Calculated properties

r²SCAN+rVV10 run on tetragonal EuSrCs₂Sb₂ [P-4m2, tetragonal] finished: Bader volume averaged over Cs sites = 45.8 Å³, Bader volume averaged over Sr sites = 23.0 Å³, Bader volume averaged over Eu sites = 26.4 Å³, Bader volume averaged over Sb sites = 66.4 Å³